Calculated properties

Formula	Case	Theory	Remark	Result
MoHCp(CO)3 adsorbed on Mo(110)	-	rev-vdW-DF2	some starts fell apart, so it may be short-lived	ΔZPE of adsorption -0.08 eV; q_Bader(ads) -2.77 e; ΔΦ upon adsorption (1 adsorbate per 1.75 nm²) -0.54 eV; highest unscaled harmonic adsorbate frequency ω_max 3159 cm-1
clean TiN(100)	reaction [C5H4N]* + Hf(NMe2)4 → NMe2* + [C5H4N]Hf(NMe2)3* (Hf(NMe2)4 = tetrakis(dimethylamido)hafnium) at a full inhibitor layer of pyridine (bound by pyridine → C5H4N* + ½ H2; 4.5 per nm²), less one molecule per cell,, 1.78 nm² supercell	optB88-vdW//r2SCAN+rVV10	not checked against measurements; from a constrained structure, not a true saddle; its electronic state is in doubt	ΔE‡ (from the adsorbed state) 3.39 eV
gas-phase reaction SiBr(NMe2)3 → SiBr(NMe2)2 + NMe2	-	a collision-limit estimate on ωB97M-V//PBE0-D3(BJ)	not checked against measurements	log10 k∞ (s⁻¹), upper bound, 200 °C -25.5; log10 k∞ (s⁻¹), upper bound, 300 °C -17.6; log10 k∞ (s⁻¹), upper bound, 400 °C -12.0
the gas-phase reaction AlH2(N(CH3)2) → AlH2 + N(CH3)2	-	r2SCAN+rVV10//PBE0-D3(BJ)	not checked against measurements	ΔrH(298 K) 372.5 kJ/mol